Calculated properties

| crystal | symmetry | method | formation enthalpy [eV/atom] |
|---|---|---|---|
| InSn3 | I4/mmm | DFT-PBEsol | -0.01 |
| SnGe2Si9 | Cm | PET-OMAD-S (machine-learned potential) | 0.04 |